r2SCAN on HSE06 geometries run on sapphire (Al2O3), Cl atom occupying an O lattice site paired with a vacant Al site, charge -1, spin 1/2, about C1 symmetry, nucleus: Al with 6 O at 1.85 to 1.97 Å, 3.01 Å from the atom with the most spin (remark: the isotropic part lacks core polarization) finished: isotropic ²⁷Al hyperfine coupling a = -3.25 MHz, axial ²⁷Al hyperfine coupling b (A∥ = a + 2b) = 0.61 MHz
r2SCAN on HSE06 geometries run on wurtzite AlN, Mg atom occupying an Al lattice site, charge 0, spin 1/2, about C3v symmetry, nucleus: Al with 4 N at 1.84 to 1.91 Å, 3.78 Å from the atom with the most spin, mean of 6 alike (remark: the isotropic part lacks core polarization) finished: isotropic ²⁷Al hyperfine coupling a = -2.35 MHz, axial ²⁷Al hyperfine coupling b (A∥ = a + 2b) = 0.24 MHz